PBEsol+U run on Ag3IrF7 in Cm finished: C44 = 15.4 GPa, C55 = 15.3 GPa, C66 = 14.9 GPa, C15 = -2.3 GPa, C25 = -5.3 GPa, C35 = -7.5 GPa